First-principles data

PBEsol ΔSCF on r²SCAN+rVV10 geometries gives a surface Hf atom (bonded to 6 O, and to N of the adsorbate; 3.2 Å below the adsorbate-free surface's top heavy atom) beside intact adsorbed BuNH2 on amorphous HfO2 with 6.7 OH groups/nm² (0.84 nm⁻² coverage) (remark: its lab check passed, but had no case like this; one small patch, and a learned potential made the glass; less sure for a transition metal in a compound) an E_B(Hf 4f7/2) − E_B(substrate Hf 4f7/2) of 0.18 eV.